crystal; space group; system; functional; result
monoclinic ordered Zn0.5Cd0.5SbP; Pm; 1 + 1 superlattice; PBEsol; energy of formation 0.16 eV/atom
SiS2; -; sheet, two layers, turned 180°, S over a deeper S; rVV10; binding energy of the two layers 0.333 J/m²